Computed values

Q: What does HSE06 give for TaPd8(100) in I4/mmm (4.1 Å thin film) (remark: doubtful: it includes the strain energy of another functional's geometry)?
A: The surface energy is 1.76 J m⁻².

Task: estimate the MS-PBEl result for Zr2TiCu(110) in P4/mmm (10.8 Å thin film) (remark: doubtful: it includes the strain energy of another functional's geometry).
Answer: surface energy 1.70 J m⁻²

Q: What does HSE06 give for ordered Nb2BSn0.5Ge0.5(11-20) in P-6m2 (8.2 Å thin film) (remark: doubtful: it includes the strain energy of another functional's geometry)?
A: The surface energy is 2.58 J m⁻².

Task: estimate the LDA result for MgMnRhPt(110) in F-43m (6.5 Å thin film) (remark: doubtful: it includes the strain energy of another functional's geometry).
Answer: surface energy 1.97 J m⁻²

Task: estimate the PET-OMAD-S (machine-learned potential) result for the (010) surface of SiS2 in Pna21 (11.6 Å film).
Answer: surface energy 0.65 J m⁻²

Task: estimate the N12 result for TiTaMo3(010) in Fmm2 (9.1 Å thin film) (remark: doubtful: it includes the strain energy of another functional's geometry).
Answer: surface energy 2.72 J m⁻²

Task: estimate the HISS result for ScAgF4(010) in P2_1/c (5.2 Å thin film) (remark: doubtful: it includes the strain energy of another functional's geometry).
Answer: surface energy 0.22 J m⁻²

Task: estimate the PET-OMat-S (machine-learned potential) result for the (10-10) surface of RhAl2 in P-62m (18.4 Å film).
Answer: surface energy 1.53 J m⁻²

Q: What does MACE-MPA-0 (machine-learned potential) give for the (100) surface of Pb4CdS5 in Immm (8.2 Å film)?
A: The surface energy is 0.24 J m⁻².

Task: estimate the r2SCAN+SOC result for the (0001) surface of In2Te in P-3m1 (5.5 Å film).
Answer: surface energy 0.27 J m⁻²

Task: estimate the PET-OMat-S (machine-learned potential) result for Zr4CN3(11-20) in P-3m1 (8.0 Å thin film).
Answer: surface energy 2.16 J m⁻²

Q: What does r2SCAN give for the (111) surface of Rb2TaCl6 in Fm-3m (17.2 Å film)?
A: The surface energy is 0.09 J m⁻².

Q: What does HSE06 give for LaRuZn(10-10) in P-62m (18.0 Å thin film) (remark: doubtful: it includes the strain energy of another functional's geometry)?
A: The surface energy is 1.00 J m⁻².

Q: What does HSE06 give for IrAl3(001) in Cmcm (12.7 Å thin film) (remark: doubtful: it includes the strain energy of another functional's geometry)?
A: The surface energy is 1.99 J m⁻².

Q: What does HSE06 give for TiRuCoGe(110) in F-43m (8.4 Å thin film) (remark: doubtful: it includes the strain energy of another functional's geometry)?
A: The surface energy is 2.17 J m⁻².

Task: estimate the r2SCAN result for the (110) surface of Y3NbRu4 in P4/mmm (11.6 Å film).
Answer: surface energy 1.72 J m⁻²